crystal & symmetry & case & functional & result \\
\hline
Ta₄Ti₆Hg₄O₂₅ & P-1, No. 2 & - & r2SCAN+U & mean atomic volume 13 Å^3/atom \\
CrAsO4 & I41md & - & DFT-HSE06 & calculated minimum vertical gap between the valence and conduction bands 2.60 eV; crystal density 5.57 g cm⁻³; energy above the convex hull of competing phases 36 meV per atom \\
CsSrBr3 & Pnma & - & DFT-r2SCAN & E_f -2.3 eV per atom \\
Mg₁₅CaGe₁₆AsN₃₁ & P1, No. 1 & - & DFT-HSE06 & calculated fundamental gap including spin–orbit effects 3.15 eV \\
GaTe₃ & P-3m1, No. 164 & - & r2SCAN+D4 & bulk elastic modulus 29 GPa \\
Ta₂BN & Cmcm, No. 63 & neutral N vacancy, N-rich regime & DFT-r2SCAN & defect formation energy 2.6 eV \\
Be₃SrO₄ & P-62c, No. 190 & - & DFT-r2SCAN & net magnetic moment μ 0.0 Bohr magnetons per atom \\
BaPtSi & P213 & - & DFT-r2SCAN & bulk elastic modulus 81 GPa \\